DFT results

Task: estimate the ωB97X-D3(BJ) result for the first-order saddle point along the gas-phase oxidative-addition pathway from Mo(C6H6)(CO)2 + CH3OH to MoH(C6H6)(CH3O)(CO)2 (singlet path).
Answer: O-H distance (breaking bond) 1.54 Å, order of the breaking oxygen-hydrogen bond from Mayer analysis 0.19, Mo-O distance (forming bond) 2.15 Å, forming-bond Mo-O Mayer BO 0.55, Mo-H distance (forming bond) 1.69 Å and forming-bond Mo-H Mayer BO 0.56

Q: What does ωB97X-D3(BJ) give for the gas-phase oxidative addition Cu(hfac) + H2O → CuH(hfac)(OH) (hfac: hexafluoroacetylacetonate) (remark: a species has a lower, rearranged form)?
A: The oxygen–hydrogen distance across the broken bond in the product is 1.93 Å, the Mayer bond order of the broken O-H bond in the product is 0.13, the new Cu–O bond length in the product is 1.76 Å, the Mayer bond order of the new Cu-O bond in the product is 1.03, the new Cu–H bond length in the product is 1.41 Å and the Mayer bond order of the new Cu-H bond in the product is 0.77.

Task: estimate the ωB97X-D3(BJ) result for the reactant complex of the gas-phase oxidative addition Rh(EtCp)(CO) + H2O → RhH(EtCp)(OH)(CO) (singlet).
Answer: O–H distance (bond broken in the reaction) 0.97 Å, MBO of the O–H bond that breaks in the reaction 0.97, Rh-O bond distance (bond that forms during the reaction) 2.23 Å, Mayer bond order of the new Rh–O bond made by the reaction 0.29, Rh-H bond distance (bond that forms during the reaction) 2.68 Å and Mayer bond order of the new Rh–H bond made by the reaction 0.00